Calculations on AuTlMn<sub>3</sub>O<sub>8</sub> (Cm, no. 8) with GGA-PBEsol yield a net magnetic moment μ of 0.6 μB/atom.
Calculations on MoCo2 (Fd-3m) (-2.4% biaxial strain in the (001) plane) with GGA-PBEsol yield a net magnetic moment μ of 0.3 μB/atom.
Calculations on MnFePtPd (Cmmm, no. 65) (biaxial ε<sub>∥</sub> = +2%, (001) plane) with GGA-PBEsol yield a mean atomic volume of 14 Å³ per atom.
With optB88-vdW, we obtain for SnSSe (P3m1) (on the lattice of GeSSe) a bulk modulus of 69 GPa.
With GGA-PBEsol, we obtain for Pb<sub>2</sub>RuTaO<sub>6</sub> (P4/mmm, no. 123) (uniaxially strained by +2% along [001]) a density of electronic states g(E) within roughly 0.2 eV on either side of the Fermi level of 0.296 states/eV per atom, a degree of spin polarisation around E<sub>F</sub> of -38.81 %, a largest on-site spin moment of 0.712 μ_B, an energy difference ΔE with respect to the unstrained lattice of 4.646 meV atom⁻¹ and an axial stress under uniaxial loading (tensile positive) of 5.893 GPa.
With GGA-PBE, we obtain for RuZrMo<sub>4</sub>N<sub>6</sub> (P3m1, no. 156) (uniaxially strained by -1% along [1-100]) a mean atomic volume of 10 Å³ per atom.
With MACE-MPA-0 (machine-learned potential), we obtain for AgAs<sub>2</sub> (Pnnm, no. 58) (remark: doubtful: it relaxed to a cell whose proportions differ from the given one's by over 8%) a mean atomic volume of 22 Å³ per atom.
Calculations on a freestanding sheet of InSe (uniaxial strain of -0.8% in the sheet plane, transverse to the shortest primitive vector) with GGA-PBE yield an electron affinity of 4.5 eV.